Task: estimate the r²SCAN result for Ti2Mn3Co in P63/mmc.
Answer: density 6.21 g/cm³, cohesive energy 4.14 eV/atom and states at Fermi level 0.737 per eV per atom